First-principles data

GGA-PBEsol run on Sr3MgV2O9 in P-3m1, Mo substituting for V, 1 in 6 finished: calculated largest energy gap near the Fermi level = 1.431 eV, calculated HOMO-LUMO energy gap ΔEHL = 0.000 eV
HSE run on As2Se5 in Fdd2 finished: calculated largest energy gap near the Fermi level = 2.763 eV, calculated HOMO-LUMO energy gap ΔEHL = 2.763 eV
mBEEF run on Cd2CsP2Rb in P-3m1, neutral Cs-on-Rb antisite, 24-atom cell finished: calculated largest energy gap near the Fermi level = 0.851 eV, calculated HOMO-LUMO energy gap ΔEHL = 0.851 eV
GGA-PBEsol run on Cr3FeMn2O8 in R-3m, neutral Mn vacancy, 28-atom cell (remark: doubtful: the moment doesn't fit the electron count, so bands are partly filled on this k-mesh) finished: calculated largest energy gap near the Fermi level = 0.229 eV, calculated HOMO-LUMO energy gap ΔEHL = 0.000 eV